DFT results

1. C20H20N2O8 (space group P-1): HSE06 calculated bandgap 4.57 eV
2. HgZn2TeO6 (space group C2/c): r2SCAN calculated bandgap 1.05 eV
3. BaPo(BO3)2 (space group R-3): HSE06 calculated bandgap 4.72 eV
4. chalcocyanite (CuSO4): HSE06 calculated bandgap 3.82 eV